crystal & space group & theory & states at the Fermi level [per eV per atom] \\
\hline
Pd19Ge12 & C2 & r2SCAN & 0.32 \\
Ca2RhSi & R3m & r2SCAN+rVV10 & 0.70 \\